First-principles data

incorporated water (one molecule, as H2O or two hydroxyls) in amorphous In-Ga-Zn-O with [In]:[Ga]:[Zn] = 2:1:2, mean across sites adjacent to voids; HISS (remark: a learned potential made the glass; not checked against measurements, and a related check on crystals missed); energy difference ΔE (two hydroxyls minus intact molecule) -0.30 eV